Q: What does MACE-MPA-0 (machine-learned potential) give for AgBa2SbO6 (I4/m, #87) (remark: without LO-TO splitting)?
A: The highest-frequency Γ mode without LO–TO splitting is 612 1/cm.